Co/Si-terminated CoSi2(110) with adsorbed CH2CNH / RPBE//rev-vdW-DF2 (remark: the same calculation in rev-vdW-DF2 missed its lab check) / adsorbate binding energy (negative = attractive) -1.52 eV / energy of formation from CH4(g), NH3(g) and H2(g) 2.90 eV
gallium phosphide, Ag at the Ga position (AgGa) / DD-RSH-CAM / nearest-neighbour distance d_NN of Ag (neighbour: P), charge 0 2.41 angstrom / off-center distance of the Ag dopant, charge state 0 0.05 angstrom / nearest-neighbour distance d_NN of Ag (neighbour: P), charge -1 2.41 angstrom / off-center distance of the Ag dopant, charge state -1 0.02 angstrom / nearest-neighbour distance d_NN of Ag (neighbour: P), charge -2 2.39 angstrom / off-center distance of the Ag dopant, charge state -2 0.04 angstrom
a single Pd adatom on TiN(111), with a full layer of NH in the places of the next N / transition-state theory on r²SCAN+rVV10 (remark: this method missed its lab check on barriers; an idealized termination) / surface-diffusion hop rate per path, lowest-barrier direction, 25 °C 2.9e+10 s⁻¹
thermal ALD of Ni2Si on Ni-terminated δ-Ni2Si(100) (axes b < a < c) from Ni(iPr-dad)2, then SiH2Cl2, doses: 10 Pa for 2 s then 100 Pa for 10 s, with 5 s purges, iPr-dad: 1,4-diisopropyl-1,4-diazabutadiene / a mean-field microkinetic model on RPBE//rev-vdW-DF2 (worse than guessing on published processes) (remark: this model missed its lab check; growth from the precursor alone may be false; the model has no sink for the precursor's carbon, so any that stays limits growth; some by-products' volatility is assumed; no growth of Ni2Si; that may be false, as this functional puts deposition too far uphill) / net number of Si atoms deposited per unit area per cycle at 300 °C 0.0050 atoms/nm²
a-InZnO (In:Zn = 1:2), O atom (bonded to 1 In and 3 Zn; 2.90 Å from the defect) at an O vacancy with one H 2.5 Å away (charge -1; as H on metal; the missing O was bonded to 1 In and 3 Zn; the metals nearest to the vacant site are In at 1.6 Å, Zn at 1.8 Å, Zn at 1.8 Å, Zn at 2.1 Å and In at 3.4 Å) / LAK on r²SCAN geometries (remark: such values missed their lab check; a learned potential made the glass; it may ionize in a larger cell; metals trap two of the electrons, and in HSE06 such forms are almost never as stable as charge +1) / C_Q(¹⁷O) 2.82 MHz
trinickel silicide [Pm-3m], Rh diffusion via vacancies, replacing nickel, with a nickel-site vacancy as its partner / r²SCAN / rhodium Bader net charge in the minimum-energy state -0.66 e / Rh magnetic moment in the lowest-energy configuration 0.05 μB / relaxation volume in the lowest-energy state 1.1 Å³ / d_min(Rh-Si) in the lowest-energy configuration 2.40 angstrom / d_min(Rh-Ni) in the lowest-energy configuration 2.49 angstrom
capacitor at V = 0 (film: wurtzite AlN (0001), both electrodes: TiN (111) with Ti termination), 8 cation planes thick, rock-salt TiN strained to fit the film, abrupt single-domain model, with 1 N added for each outermost cation at its top interface, polarized away from the top interface, planes counted from the interface that the polarization points away from / r²SCAN+rVV10 (remark: not checked against measurements; an electrode reconstructed) / layer-projected DOS at the Fermi energy, cation layer 1 1.4e-05 per eV per cation / layer-projected DOS at the Fermi energy, cation layer 2 1e-05 per eV per cation / layer-projected DOS at the Fermi energy, cation layer 3 1.3e-06 per eV per cation / layer-projected DOS at the Fermi energy, cation layer 4 1.9e-06 per eV per cation / layer-projected DOS at the Fermi energy, cation layer 5 9.7e-06 per eV per cation / layer-projected DOS at the Fermi energy, cation layer 6 6e-05 per eV per cation
zinc telluride, vanadium at the Zn position, chemical potentials referenced to the elemental phases / rev-vdW-DF2 with HSE06 band edges (remark: not checked against measurements) / formation energy (E_F = E_g/2) 1.67 eV / favored charge state for the Fermi level at the gap center 0.00 e
Cu diffusion along the coherent interface of Al(111) with Ti-terminated TiN(111), surface cell ratio 1:1, misorientation 0°, ε1 = -5.6% and ε2 = -5.6% in TiN / RPBE (remark: the same calculation in r2SCAN missed its lab check; an idealized interface) / migration barrier of the Cu_Al–V_Al complex in the [-101] direction 0.42 eV / migration barrier of the Cu_Al–V_Al complex in the [1-21] direction 0.42 eV
six-coordinate site of α-AlF3(01-12), reaction Al(tfac)2* + F* → Al vacancy + AlF(tfac)2(g) (tfac = trifluoroacetylacetonate) at a top Al atom (originally bonded to 6 F), periodic surface cell, 1.92 nm² in area / rev-vdW-DF2//r²SCAN+rVV10 (remark: not checked against measurements; a state may be metastable) / energy change on desorption of the etch product 4.82 eV
monoclinic ZrO2 [P21/c], Mn on Zr's site, net spin 4 μB at charge -1 and 5 μB at charge -2 / HISS (remark: this method missed its lab check) / (-/2-) double acceptor level above the valence band 3.10 eV / (-/2-) double acceptor level below the conduction band 3.04 eV
titanium trialuminide [I4/mmm], Rh at the Al position (RhAl), lowest-energy inequivalent site, rich limits bounded by the elemental phases or spontaneous vacancy formation, competing compounds not considered / PBEsol on r²SCAN geometries (remark: not checked against measurements) / dissolution energy of Rh from bulk Rh (Ti-rich) -0.75 eV / dissolution energy of Rh from bulk Rh (Al-rich) -0.21 eV
zinc-blende aluminum phosphide [F-43m], La at the Al position (LaAl), defect conc. 1E20/cm³, charge 0 / PBEsol (partly with r²SCAN force constants) + T-matrix and Boltzmann transport (remark: the same calculation in r2SCAN missed its lab check; from a small supercell, whose images affect the defect strongly) / ⟨τ_ph-def⁻¹⟩ at 1 THz (mass difference only) 1.0 ns⁻¹ / ⟨τ_ph-def⁻¹⟩ at 1.5 THz (mass difference only) 9.8 ns⁻¹ / ⟨τ_ph-def⁻¹⟩ at 2 THz (mass difference only) 120 ns⁻¹ / ⟨τ_ph-def⁻¹⟩ at 3 THz (mass difference only) 88 ns⁻¹ / ⟨τ_ph-def⁻¹⟩ at 4 THz (mass difference only) 48 ns⁻¹ / ⟨τ_ph-def⁻¹⟩ at 6 THz (mass difference only) 42 ns⁻¹
GaSe multilayer of 4 layers with stacking sequence AbbA, BccB, CbbC, BaaB, site letters run upward through the stack, cations lowercase and anions uppercase / DFT-LDA (remark: not checked against measurements; the LDA lacks long-range dispersion) / interlayer binding energy E_b per interface 8.85 meV Å⁻²
a Si vacancy near the interface of HfO2 on Si(001), 1.6 Å into the Si from interface 2, the lower (001) face of Si against HfO2, at a site bonded to 4 Si / TASK (remark: one site in one model; a nearby site is lower; a lower state of another sort isn't counted; the defect moves or rebonds away from this site; includes a wider rearrangement of the stack; not converged with the cell's size; the same calculation in HSE06 missed its lab check) / effective correlation energy U_eff at charge state +1 0.83 eV
a-GaZnO (Ga:Zn = 5:1), O atom (bonded to 3 Ga; 3.25 Å from the defect) at an O vacancy holding one H (charge -1; as H on metal; the missing O was bonded to 3 Ga; nearest metals Ga at 1.5 Å, Ga at 1.5 Å, Ga at 1.8 Å, Ga at 3.3 Å and Ga at 3.5 Å) / r²SCAN (remark: such values missed their lab check; a learned potential made the glass; metals trap two of the electrons) / C_Q(¹⁷O) 6.39 MHz / electric field gradient asymmetry parameter 0.21
gallium nitride, complex formed by Fe at the Ga position and interstitial F (Fe_Ga–F_i), charge -1, spin 5/2, about Cs symmetry, nucleus: Ga with 4 N at 1.94 to 1.96 Å, 3.2 Å from the atom with the most spin, mean of 3 alike / HSE (remark: the isotropic part lacks core polarization) / isotropic hf interaction constant a of ⁶⁹Ga 6.77 MHz / b(⁶⁹Ga) (axial hf term, A∥ = a + 2b) 0.90 MHz
single H substituting for one O in amorphous In–Y oxide of composition In:Y = 5:1, mean across sites / HSE06 (relaxed in HSE06) + transition-state theory with r²SCAN prefactors (remark: a learned potential made the glass; not checked against measurements; in r2SCAN it would probably ionise first at some sites) / log10(rate/s⁻¹) at T = 100 °C, metal-bound H hopping to another metal by the lowest-barrier path, charge +1 -4.5 / log10(rate/s⁻¹) at T = 250 °C, metal-bound H hopping to another metal by the lowest-barrier path, charge +1 0.6 / log10(rate/s⁻¹) at T = 400 °C, metal-bound H hopping to another metal by the lowest-barrier path, charge +1 3.5
SiH4 adsorbed on a CoSi(100) surface terminated by cobalt and silicon and already carrying 1.9 cyclopentadienyl ligands per square nanometer, slab area 1.56 × 10⁻¹⁴ cm² per cell / rev-vdW-DF2 / closest Si(ads)–Co(surf) contact 2.31 angstrom / closest H(ads)–Co(surf) contact 1.51 angstrom / maximum Si-H bond length within the adsorbate 1.85 angstrom
2H-tungsten diselenide [P6_3/mmc], complex formed by N at the Se position and Nb at the W position (NSe–NbW), 2H polytype, at the measured lattice, charge 0, atom: Nb with 1 N at 2.02 Å and 5 Se at 2.58 to 2.62 Å, part of the defect / PBEsol ΔSCF on r²SCAN geometries (remark: such values missed their lab check, which had only other elements) / Nb 3d XPS chemical shift vs. Nb on the W site (q = -1) 0.50 eV
rutile germanium dioxide [P4_2/mnm], complex formed by Al at the Ge position and an O vacancy (AlGe–VO), charge 0, spin 1/2, about C2v symmetry, nucleus: Ge with 6 O at 1.87 to 1.91 Å, 3.42 Å from the atom with the most spin, mean of 4 alike / DD-PBE0 on HSE06 geometries (remark: this charge is never the stable one; the isotropic part lacks core polarization) / ⁷³Ge Fermi contact hyperfine interaction -12.2 MHz / ⁷³Ge anisotropic hf coupling A_aniso (A∥ = A_iso + 2A_aniso) -0.30 MHz
Zn2SnO4 (P4122) with F on 6.25% of the O sites (3.1×10²¹ cm⁻³), periodic array of neutral dopants, site beside 3 Zn and 1 Sn, at the undoped r2SCAN lattice, site symmetry 1, no spin-orbit coupling / LAK on r²SCAN geometries (remark: the same calculation in HSE06 missed its lab check; another form is close in energy, and other methods may prefer it) / theoretical dopant-induced band-gap change ΔE_g between host-derived band edges -0.214 eV
a-InGaO (In:Ga = 2:1), In atom (bonded to 5 O; 2.32 Å from the defect) at an O vacancy (charge +2; the missing O was bonded to 4 In; nearest metals In at 2.3 Å, In at 2.3 Å, In at 2.5 Å, In at 2.7 Å and Ga at 3.8 Å) / r²SCAN (remark: not checked against measurements; a learned potential made the glass; without the cell's charged background, about 0.2 eV higher per unit of positive charge; with the core hole its sign may differ) / initial-state indium 1s core-electron binding energy minus its mean value in the film without defects 0.69 eV / In 1s binding energy shift without final-state effects, relative to the same atom in the absence of the defect 0.67 eV
amorphous phase of Ni60Al15N25, melt-quenched, spin-polarised run started ferromagnetic / LDA on PBEsol geometries (remark: some light atoms bonded to each other; a learned potential made the glass) / average absolute atomic magnetic moment 0.00 μB / largest local magnetic moment magnitude 0.00 μB